Simulation summary

formula, symmetry, theory, cell volume per atom [Å³/atom]
Cs2F4O3W, "P1, No. 1", r2SCAN+rVV10, 17.8
CsSc12Se15, P-62m, r2SCAN meta-GGA, 25.5
O11Tc2Ti2, "R-3m, No. 166", r2SCAN+rVV10, 14.8
H2OZn, "Pna21, No. 33", r2SCAN meta-GGA, 9.9
Cs4I12Mg3Pb, "R-3m, No. 166", r2SCAN meta-GGA, 44.2
Bi2F5In3O5, "P-1, No. 2", r2SCAN meta-GGA, 13.8
NaZr4Al3C5Bi2, P-6m2, r2SCAN meta-GGA, 15.8
AlFeV10, "P-3m1, No. 164", r2SCAN meta-GGA, 13.4